DFT results

With rev-vdW-DF2, we obtain for the reaction SiHN(C(CH3)(NCH3))(CH3)* → Me-amd* + SiH* on Ru(0001) (Me-amd: N,N'-dimethylacetamidinate) (remark: not checked against measurements) a reaction energy with each species adsorbed separately of -0.12 eV. With r2SCAN+rVV10//rev-vdW-DF2, we obtain for HCOOH* → HCOO* + H* on Mo(110) precovered with 10.7 F/nm² (1.12 nm² surface supercell) (remark: not checked against measurements; the layer rearranges into a higher form than its reference, and a lower one may exist; the layer has a lower arrangement that the search missed) a reaction energy with each species adsorbed separately of -1.11 eV.